{"formula": "ordered Hf2Zr1.5Ti1.5Rh", "sg": "No. 166", "xc": "SOGGA", "volume [Å^3/atom]": 18.8}
{"formula": "Pd2AuZn", "sg": "Fm-3m", "case": "(110) surface, 11.0 Å film", "xc": "HSE03", "calculated VBM–CBM gap [eV]": 0.00}